DFT results

ωB97M-V//r2SCAN+rVV10 run on amorphous SiO2 with 4.1 OH per nm², reaction [C5H9O2]* + Ru(tmm)(CO)3 → [C5H9O2]Ru(tmm)(CO)2* + CO (Ru(tmm)(CO)3 = tricarbonyl(trimethylenemethane)ruthenium) at a full inhibitor layer of pivalic acid (bound by tBuCOOH + OH* → C5H9O2* + H2O; 2.8 per nm²), 1.45 nm² cell (remark: not checked against measurements; an unconfirmed saddle; one patch of a glass that a learned potential made; the slab has a lower form) finished: saddle-point energy relative to the isolated reactants = 1.28 eV, barrier height measured from the adsorbed state = 2.01 eV